First-principles data

| Crystal | Space group | Theory | Result |
|---|---|---|---|
| Y6Sb2TeSe3 | C2/m | r2SCAN+rVV10 | occupied Te 5s band centre relative to EF -12.73 eV; n(Te 5p) per atom summed over filled states 4.6; occupied Te 5p band centre relative to EF -4.34 eV; n(Se 4p) per atom summed over filled states 4.6; occupied Se 4p band centre relative to EF -5.22 eV |
| Li3Pa3VSe8 | R-3m | r2SCAN | occupied Se 4p band centre relative to EF -3.55 eV |